Calculated properties

Task: estimate the PET-OMat-S (machine-learned potential) result for a (100)-oriented surface of potassium silver vanadium selenide (K₂AgVSe₄) (No. 70) (4.4 Å thick film).
Answer: specific surface energy 0.65 J/m^2

Q: What does r2SCAN+rVV10 give for a neutral palladium vacancy (site 4 of 5) in intermetallic ScVPd₁₄ (No. 123) (32-atom cell, chemical potentials of the pure elements) (remark: doubtful: it includes the strain energy of another functional's geometry)?
A: The formation energy E_f is 1.64 eV.

Task: estimate the DFT-r2SCAN result for AcScTeO₆ (No. 149).
Answer: E_f -2.74 eV/atom

Task: estimate the DFT-r2SCAN result for sulfur on the antimony site (site 3 of 4) in indium gallium antimonide (In₅Ga₂Sb₇) (No. 119) (on 1 of 14 sublattice sites).
Answer: lattice parameter a 4.537 Å, lattice constant c 44.91 Å, average distance from the dopant site to its 4 nearest neighbors 2.686 Å and ΔV/V (per-atom volumes) -1.022 %

Task: estimate the r2SCAN+rVV10 result for a two-dimensional structure of calcium manganese chloride (CaMnCl₄) (No. 10) (1 monolayer).
Answer: E_f -2.17 eV/atom

Q: What does DFT-HSE06 give for ScAuZnIn (F-43m)?
A: The D(E) averaged from about 0.4 eV below to about 0.4 eV above EF is 0.279 states/eV per atom.

Task: estimate the MGGAC result for sulfur on the chlorine site in Cs₂OsO₂Cl₄ (No. 139) (x_S = 6.25%).
Answer: M_tot per cell 1.007 μ_B and highest spin moment of any atom 0.429 μ_B

Task: estimate the DFT-r2SCAN result for intermetallic Ti₂VMo₂ (No. 166).
Answer: lattice parameter a 4.424 Å and lattice constant c 13.63 Å

Q: What does DFT-HSE06 give for a (101)-oriented surface of intermetallic Mg₄Pt₅Cu (No. 123) (11.6 Å thick film)?
A: The vacuum work function is 3.80 eV.

Task: estimate the DFT-PBEsol result for a neutral Pt vacancy (next to 4 Pd, 6 Pt and 2 Zn) in Pt5Pd2Zn (C2/m) (32-atom cell).
Answer: D(E) averaged from about 0.4 eV below to about 0.4 eV above EF 1.031 states/eV per atom

Q: What does DFT-HSE06 give for Co₅RuGe₂Si (No. 38) (remark: doubtful: it relaxed to a cell whose proportions differ from the given one's by over 8%)?
A: The D(E) averaged from about 0.4 eV below to about 0.4 eV above EF is 0.195 states/eV per atom, the spin polarization P close to the Fermi level is -2.59 %, the highest spin moment of any atom is 1.848 μ_B and the enthalpy of mixing ΔH_mix from the P6̄2m end members Ru₆Ge₂Si and Co₆Ge₂Si is -137.3 meV per atom.

Q: What does DFT-HSE06 give for intermetallic CaMgAl (No. 189)?
A: The D(E) averaged from about 0.4 eV below to about 0.4 eV above EF is 0.435 states/eV per atom.

Task: estimate the DFT-PBEsol result for RuNi4 (Immm).
Answer: volume per atom 11.0 Å³/atom

Q: What does DFT-HSE06 give for the (110) surface of Lu2ZrO5 (Cmcm) (7.6 Å film)?
A: The calculated minimum vertical band gap is 5.118 eV.

Task: estimate the DFT-PBEsol result for titanium niobium carbide (Ti₂NbC) (No. 12).
Answer: E_f -0.47 eV/atom

Q: What does r2SCAN+D3(BJ)-ATM give for gallium on the cadmium site (site 5 of 5) in Cd₅ZnSe₅Te (No. 25) (on 1 of 10 sublattice sites) (remark: doubtful: it includes the strain energy of another functional's geometry)?
A: The ΔE_sub is 1.09 eV.

Q: What does PET-OMAD-S (machine-learned potential) give for a (110)-oriented surface of barium chromium oxide (BaCrO₄) (No. 141) (8.3 Å thick film)?
A: The specific surface energy is 0.35 J/m^2.

Task: estimate the HISS result for a (110)-oriented surface of La₆CN₂ (No. 2) (9.3 Å thick film) (remark: doubtful: it includes the strain energy of another functional's geometry).
Answer: specific surface energy 0.75 J/m^2

Q: What does MACE-MPA-0 (machine-learned potential) give for a neutral yttrium vacancy (site 1 of 2) in lanthanum yttrium selenide (LaY₄Se₅) (No. 166) (30-atom cell, chemical potentials of the pure elements)?
A: The formation energy E_f is 0.54 eV.

Task: estimate the DFT (LDA) result for a (101̄0)-oriented surface of intermetallic PtAgBi₂ (No. 164) (11.5 Å thick film).
Answer: vacuum work function 4.34 eV

Task: estimate the PBEsol+DMFT result for a two-dimensional structure of niobium iron telluride (NbFe₂Te₃) (No. 11) (1 monolayer).
Answer: largest screened d-shell local moment in the paramagnetic phase 2.360 μ_B and max. instantaneous d moment 2.625 μ_B

Task: estimate the DFT-r2SCAN result for a (010)-oriented surface of magnesium cadmium selenide (MgCd₂Se₃) (No. 44) (6.4 Å thick film).
Answer: electron affinity χ 3.84 eV

Task: estimate the HISS result for a (100)-oriented surface of magnesium zinc oxide (Mg₃ZnO₄) (No. 44) (8.7 Å thick film) (remark: doubtful: it includes the strain energy of another functional's geometry).
Answer: specific surface energy 1.29 J/m^2

Q: What does DFT-r2SCAN give for MgZn₅S₅Se (No. 160)?
A: The lattice parameter a is 3.873 Å and the lattice constant c is 57.07 Å.

Q: What does MVS give for the (110) surface of half-Heusler VRuSb (F-43m) (6.3 Å film)?
A: The calculated VBM–CBM gap is 0.00 eV.

Q: What does PBEsol+D3 give for MgCd4Te5 (R3m)?
A: The calculated minimum vertical band gap is 0.871 eV.

Task: estimate the DFT-r2SCAN result for Fe5Pd7 (C2/m).
Answer: E_f -0.11 eV/atom

Q: What does HSE06+D3(BJ) give for Al substituting for V (site 2 of 2) in TaV2SnS8 (P2/m) (1 in 4)?
A: The D(E) averaged from about 0.4 eV below to about 0.4 eV above EF is 0.231 states/eV per atom, the spin polarization P close to the Fermi level is 62.18 %, the M_tot per cell is 4.014 μ_B and the highest spin moment of any atom is 1.785 μ_B.

Task: estimate the DFT-PBEsol result for Hf4Ti3CN6 (R3m).
Answer: D(E) averaged from about 0.4 eV below to about 0.4 eV above EF 0.337 states/eV per atom

Task: estimate the DFT (LDA) result for a (100)-oriented surface of intermetallic Au₈Sn (No. 139) (8.8 Å thick film).
Answer: D(E) averaged from about 0.2 eV below to about 0.2 eV above EF 0.306 states/eV per atom

Task: estimate the LC-ωPBE result for Sn5PbSiO8 (Imm2) (far pair).
Answer: calculated max. energy gap near EF 6.737 eV and calculated HOMO-LUMO gap 6.737 eV

Q: What does DFT-HSE06 give for a film with its surfaces parallel to the (001) planes of magnesium zinc oxide (Mg₂ZnO₃) (≈13-Å-thick layer, film plane {100} in the underlying cubic frame, outermost Zn exchanged for Hg)?
A: The calculated VBM–CBM gap is 0.24 eV.